Simulation summary

Sc₅TiN₆ [P-3m1] by PET-OMat-S (machine-learned potential) => lowest optical phonon at the zone centre (negative if imaginary) 113.7 cm⁻¹
Sr₂PbTiO₆ [I4/m] by SevenNet-l3i5 (machine-learned potential) => lowest optical phonon at the zone centre (negative if imaginary) -79.37 cm⁻¹
wurtzite GaN, uniaxial strain ∥ [1-100]: +2.4%, transverse dimensions constant by Stillinger-Weber (force field) => lowest optical phonon at the zone centre (negative if imaginary) 170.7 cm⁻¹
MoS₂, two-dimensional crystal, +0.8% equibiaxial in-plane strain by GGA-PBEsol => lowest optical phonon at the zone centre (negative if imaginary) 283.8 cm⁻¹
CdHgTe2 [P3m1], -2% uniaxial strain along [11-20] by GGA-PBEsol => lowest optical phonon at the zone centre (negative if imaginary) 22.32 cm⁻¹
Au₂ScGaSe₄ [P-3m1] by SevenNet-0 (machine-learned potential) => lowest optical phonon at the zone centre (negative if imaginary) 10.20 cm⁻¹
ordered Ge₂.₅Si₀.₅N₄ [I-4], [100]–[001] shear strain: +4.5% by r²SCAN => lowest optical phonon at the zone centre (negative if imaginary) 160.7 cm⁻¹, mean electronic relative permittivity 5.153, long-wavelength refractive index (mean over directions) 2.270
ZnFeNiO₄ [Imma] by CHGNet 0.3.0 (machine-learned potential) => lowest optical phonon at the zone centre (negative if imaginary) 114.1 cm⁻¹
Ta₃Mo₃C₄Si₂ [P-3m1] by SevenNet-l3i5 (machine-learned potential) => lowest optical phonon at the zone centre (negative if imaginary) 16.62 cm⁻¹
YHfNbAl [Pmm2] by PET-OMat-S (machine-learned potential) => lowest optical phonon at the zone centre (negative if imaginary) 69.38 cm⁻¹
SnGe₃TeSe₃ [Pm] by rVV10 => lowest optical phonon at the zone centre (negative if imaginary) 18.93 cm⁻¹
BaBr₂ [Fm-3m], in the unit cell of BaCl₂ by GGA-PBE => lowest optical phonon at the zone centre (negative if imaginary) 124.8 cm⁻¹, mean electronic relative permittivity 3.556, long-wavelength refractive index (mean over directions) 1.886, birefringence (extraordinary less ordinary index) 0.000 [experiment: unstrained BaBr2 (Pnma): refractive index = 1.75 (at 589 nm, 298 K)]
TiSnS₄ [P-3m1], +2.4% (0001) biaxial strain, out-of-plane dimension fixed by PET-MAD-S 1.6+D3(BJ) (machine-learned potential) => lowest optical phonon at the zone centre (negative if imaginary) 29.32 cm⁻¹
NiCuAl₂ [P4/mmm], +0.5% (100) biaxial strain by GGA-PBEsol => lowest optical phonon at the zone centre (negative if imaginary) 149.9 cm⁻¹
ordered Si₀.₅Ge₀.₅ [R-3m], -0.5% (11-20) biaxial strain by DFT-LDA => lowest optical phonon at the zone centre (negative if imaginary) 77.48 cm⁻¹
Nb₂CuAl [Pmmm], +1% (001) biaxial strain by GGA-PBEsol => lowest optical phonon at the zone centre (negative if imaginary) 105.5 cm⁻¹
RuO₂ [P4₂/mnm], -0.5% [001] uniaxial strain by PET-MAD-S 1.6 (machine-learned potential) => lowest optical phonon at the zone centre (negative if imaginary) 168.4 cm⁻¹
ordered Sn₀.₂₅Ge₀.₇₅Te [R-3m] by GGA-PBEsol => lowest optical phonon at the zone centre (negative if imaginary) -61.56 cm⁻¹
LiBaAs [P-6m2], +2.4% biaxial strain in the (0001) plane by r²SCAN (remark: doubtful) => lowest optical phonon at the zone centre (negative if imaginary) 77.68 cm⁻¹
RbAu₃Se₂ [P-3m1], +2.4% (0001) biaxial strain by GGA-PBEsol => lowest optical phonon at the zone centre (negative if imaginary) 34.31 cm⁻¹, mean electronic relative permittivity 7.065, long-wavelength refractive index (mean over directions) 2.658
C15 ZrMo₂ [Fd-3m], +1.6% (001) biaxial strain by GGA-PBEsol => lowest optical phonon at the zone centre (negative if imaginary) 163.2 cm⁻¹
Sr₂HfTiO₆ [I4/m] by MACE-MPA-0+D3(BJ) (machine-learned potential) => lowest optical phonon at the zone centre (negative if imaginary) -37.10 cm⁻¹
ordered Ge₀.₅Sn₀.₅S [P4mm] by DFT-LDA => lowest optical phonon at the zone centre (negative if imaginary) -28.45 cm⁻¹
CuAu-ordered GaP₀.₅As₀.₅ [P-4m2] by SCAN (remark: doubtful: the result may have an error that comes from the set-up or the analysis) => lowest optical phonon at the zone centre (negative if imaginary) 174.6 cm⁻¹
AsSbSe₂Te [R3m] by PBE+D3(BJ) => lowest optical phonon at the zone centre (negative if imaginary) 51.81 cm⁻¹
Ag₂CuSn₃ [P6₃/mmc] by MACE-MPA-0 (machine-learned potential) => lowest optical phonon at the zone centre (negative if imaginary) 31.04 cm⁻¹
Hf₂Zr₃TiN₆ [Cm] by PET-MAD-S 1.6 (machine-learned potential) => lowest optical phonon at the zone centre (negative if imaginary) 101.6 cm⁻¹
Sr₂HfSnO₆ [C2/m] by GGA-PBE => lowest optical phonon at the zone centre (negative if imaginary) 69.82 cm⁻¹
C15 HfNi₂ by GGA-PBE => lowest optical phonon at the zone centre (negative if imaginary) 84.77 cm⁻¹
PtPdGa₂ [P4/mmm], in the unit cell of PtNiGa₂ by GGA-PBEsol => lowest optical phonon at the zone centre (negative if imaginary) 84.95 cm⁻¹
half-Heusler TiCoSb [F-43m], at 6 GPa by MACE-MPA-0 (machine-learned potential) => lowest optical phonon at the zone centre (negative if imaginary) 215.3 cm⁻¹
ordered Ge₀.₂₅Si₀.₇₅ [Imm2], +1.5% (010) biaxial strain by GFN1-xTB (tight binding) => lowest optical phonon at the zone centre (negative if imaginary) 69.60 cm⁻¹